Computed values

Within PET-MAD-S 1.6 (machine-learned potential), Zn2InSc3N2 (space group Amm2) (remark: doubtful: the cell and its end members may not have kept one structure) is found to have a mixing enthalpy with respect to Cmcm Sc2ZnN and Cmcm In2ZnN of -106.1 meV/atom.